formula & functional & remark & formation energy (against CH4(g) and H2(g)) [eV] \\
\hline
atomic C adsorbed on Si/Ti-terminated C54-TiSi2(131) (axes a < b < c) & r2SCAN+rVV10//rev-vdW-DF2 & the same calculation in rev-vdW-DF2 missed its lab check; the surface itself rearranges & 1.87 \\
atomic C adsorbed on Si-terminated hexagonal MoSi2(10-11) & RPBE//rev-vdW-DF2 & the same calculation in rev-vdW-DF2 missed its lab check & 1.94 \\